{"formula": "Ni growth on Ni(111) by thermal ALD with Ni(tmeda)Cl2 and O2 pulses, in that order", "case": "doses: 10 Pa for 2 s then 100 Pa for 10 s, with 5 s purges, tmeda: tetramethylethylenediamine", "xc": "a mean-field microkinetic model on optB88-vdW//rev-vdW-DF2 (worse than guessing on published processes)", "remark": "this model missed its lab check; the growth of metal is probably false, as such processes give oxides; the model has no sink for the precursor's carbon, so any that stays limits growth; no growth of Ni, with solid NiO favoured; that may be false, as this functional puts deposition too far uphill", "net Ni atom uptake per ALD cycle at 100 °C [atoms/nm²]": 0.00, "net Ni atom uptake per ALD cycle at 200 °C [atoms/nm²]": 0.00, "net Ni atom uptake per ALD cycle at 300 °C [atoms/nm²]": 0.00, "net Ni atom uptake per ALD cycle at 400 °C [atoms/nm²]": 0.00}